First-principles data

Calculations on an O atom (bonded to 1 In and 3 Zn; 3.00 Å from the defect) at an O vacancy holding two H (charge 0; as two H on metals; the missing O was bonded to 1 Ga and 3 Zn; nearest metals Zn at 1.7 Å, Zn at 1.9 Å, Zn at 2.5 Å, Ga at 3.1 Å and In at 3.4 Å) in amorphous-phase InGaZnO4 with DFT-r2SCAN (remark: such values missed their lab check; a learned potential made the glass) yield a ¹⁷O quadrupole coupling constant (C_Q) of -2.06 MHz and a quadrupolar asymmetry parameter η_Q of 0.43.